Computed values

Formula; Symmetry; Case; Method; Remark; Result
Pt2PdFe9; P4/mmm; -1.5% uniaxial strain along [001], other dimensions held; DFT-PBEsol; -; "mean distance to the closest neighbouring atom 2.576 Å; smallest first-neighbour distance of iron 2.573 Å; distance from iron to the furthest atom in its first coordination sphere 2.598 Å"
tetragonal Mn-Ag-Al compound Mn2AgAl3; P4/mmm, No. 123; -4.5% uniaxial strain along [001], other dimensions held; DFT-PBEsol; -; "mean distance to the closest neighbouring atom 2.548 Å; smallest first-neighbour distance of manganese 2.498 Å; distance from manganese to the furthest atom in its first coordination sphere 2.775 Å"
tetragonal Li2MnCl4 (lithium manganese chloride); I-4, No. 82; spins up-up-down; DFT-PBEsol; -; mean distance to the closest neighbouring atom 2.340 Å
rhombohedral Co-Ga-Zn compound Co3Ga2Zn2; R-3m, No. 166; on the lattice of Co3Ga2Al2; DFT-r2SCAN; -; "mean distance to the closest neighbouring atom 2.410 Å; avg. NN distance at the Zn site (7 neighbors) 2.441 Å"
orthorhombic Au2CdGeSe2Te2; Fmm2, No. 42; on the lattice of Ag2CdGeSe2Te2; DFT-r2SCAN; -; "mean distance to the closest neighbouring atom 2.577 Å; avg. NN distance at the Au site (4 neighbors) 2.676 Å"
rhombohedral NbMoS4 (niobium molybdenum sulfide); R3m, No. 160; +1.5% shear strain between [11-20] and [1-100]; r2SCAN+D3(BJ); -; "mean distance to the closest neighbouring atom 2.430 Å; smallest first-neighbour distance of molybdenum 2.411 Å; distance from molybdenum to the furthest atom in its first coordination sphere 2.426 Å"
rhombohedral calcium nitride chloride (Ca2NCl); R-3m, No. 166; +4.5% shear strain between [1-100] and [11-20]; DFT-PBEsol; -; "mean distance to the closest neighbouring atom 2.510 Å; smallest first-neighbour distance of chlorine 2.898 Å; distance from chlorine to the furthest atom in its first coordination sphere 2.948 Å"
monoclinic gallium antimonate (GaSbO4); C2/m, No. 12; +2.25% shear strain between [010] and [001]; DFT-r2SCAN; -; "mean distance to the closest neighbouring atom 1.903 Å; smallest first-neighbour distance of gallium 1.819 Å; distance from gallium to the furthest atom in its first coordination sphere 2.229 Å"
cubic Ta-Ru-Co-Ga compound TaRuCoGa; F-43m, No. 216; +2% biaxial strain in the (111) plane, other dimensions held; DFT-PBEsol; -; "mean distance to the closest neighbouring atom 2.603 Å; smallest first-neighbour distance of cobalt 2.594 Å; distance from cobalt to the furthest atom in its first coordination sphere 2.660 Å"
SnSi5N8; Pm; +4.5% shear strain between [010] and [001]; DFT-HSE06; -; "mean distance to the closest neighbouring atom 1.744 Å; smallest first-neighbour distance of tin 1.925 Å; distance from tin to the furthest atom in its first coordination sphere 1.995 Å"
orthorhombic Fe-Sn compound Fe5Sn; Cmmm, No. 65; on the lattice of Fe5Ge; DFT-r2SCAN; -; "mean distance to the closest neighbouring atom 2.450 Å; avg. NN distance at the Sn site (14 neighbors) 2.701 Å"
orthorhombic BaLaCuS2Se; Cmcm, No. 63; +3% biaxial strain in the (100) plane, other dimensions held; DFT-r2SCAN; -; "mean distance to the closest neighbouring atom 2.623 Å; smallest first-neighbour distance of lanthanum 2.904 Å; distance from lanthanum to the furthest atom in its first coordination sphere 3.068 Å"
PbMg2Cl6; P-31m; +2.25% shear strain between [1-100] and [11-20]; DFT-HSE06; -; "mean distance to the closest neighbouring atom 2.543 Å; smallest first-neighbour distance of magnesium 2.495 Å; distance from magnesium to the furthest atom in its first coordination sphere 2.513 Å"
Zr3NiO; Cmcm; -3% biaxial strain in the (001) plane, other dimensions held; DFT-r2SCAN; -; "mean distance to the closest neighbouring atom 2.318 Å; smallest first-neighbour distance of zirconium 2.232 Å; distance from zirconium to the furthest atom in its first coordination sphere 2.302 Å"
trigonal MgCu7S5Se3; P3m1, No. 156; +1.5% biaxial strain in the (0001) plane, other dimensions held; DFT-r2SCAN; -; "mean distance to the closest neighbouring atom 2.293 Å; smallest first-neighbour distance of selenium 2.371 Å; distance from selenium to the furthest atom in its first coordination sphere 2.497 Å"
CrAsSe4; C2/m; spins 120° spiral; rev-vdW-DF2; -; mean distance to the closest neighbouring atom 2.501 Å
orthorhombic Cu2MnSbS4; Fmm2, No. 42; spins up-up-down; DFT-PBEsol; -; mean distance to the closest neighbouring atom 2.315 Å
tetragonal Ca2CrO4 (calcium chromium oxide); I4/mmm, No. 139; +1.5% shear strain between [110] and [001]; DFT-r2SCAN; -; "mean distance to the closest neighbouring atom 2.002 Å; smallest first-neighbour distance of chromium 1.846 Å; distance from chromium to the furthest atom in its first coordination sphere 1.969 Å"
Ti2Ir2CoCuAl2; P-4m2; spins 120° spiral; DFT-PBEsol; -; mean distance to the closest neighbouring atom 2.588 Å
MgAu2F8; I422; -; DFT-HSE06; doubtful: two programs disagree under PBEsol; "mean distance to the closest neighbouring atom 1.960 Å; avg. NN distance at the Au site (4 neighbors) 1.936 Å"
monoclinic SrMnCl4 (strontium manganese chloride); P2/m, No. 10; spins up-up-down; rev-vdW-DF2; -; mean distance to the closest neighbouring atom 2.611 Å
trigonal HfVPb3S10 (hafnium vanadium lead sulfide); P3m1, No. 156; on the lattice of HfVSn3S10; r2SCAN+D3(BJ); -; "mean distance to the closest neighbouring atom 2.566 Å; avg. NN distance at the Pb site (6 neighbors) 2.625 Å"
monoclinic HfZr2STe5; Cm, No. 8; +1% biaxial strain in the (001) plane, other dimensions held; r2SCAN+D3(BJ); -; "mean distance to the closest neighbouring atom 2.773 Å; smallest first-neighbour distance of tellurium 2.871 Å; distance from tellurium to the furthest atom in its first coordination sphere 2.931 Å"
orthorhombic MgVO3 (magnesium vanadium oxide); Cmcm, No. 63; +2.4% biaxial strain in the (100) plane, other dimensions held; DFT-HSE06; -; "mean distance to the closest neighbouring atom 1.845 Å; smallest first-neighbour distance of oxygen 1.648 Å; distance from oxygen to the furthest atom in its first coordination sphere 2.083 Å"